We ran r2SCAN on r2SCAN+rVV10 geometries on a Ru atom (in O3Ru; bonded to 3 O, and to 2 Ru of the surface) of the adsorbed product of the step RuO4 → RuO3* + O* on pristine ruthenium (0001) substrate (adsorbate coverage of 0.99 per nm²) (remark: the product may have lower forms) and found that its atoms-in-molecules (AIM) charge on Ru in the ground state is 1.23 e, its QTAIM charge of Ru in the presence of the core hole, including the hole's charge is 0.83 e and its change in adsorbate Bader electron population from the ground state to the core-hole state (overestimates electron transfer) is 1.14.
When a surface Ru atom (bonded to 6 Al and 4 Ru, and to 2 Cl of the adsorbate; 0.2 Å above the adsorbate-free surface's top heavy atom) beside reacted NbCl5 (split into Cl3Nb (on Al and Ru) and 2 × Cl (on Al and Ru)) on clean RuAl(110) slab (adsorbate coverage of 1.00 per nm²) is calculated with r2SCAN on r2SCAN+rVV10 geometries (remark: other products may be lower), the atoms-in-molecules (AIM) charge on Ru in the ground state is -1.16 e and the QTAIM charge of Ru in the presence of the core hole, including the hole's charge is -1.07 e.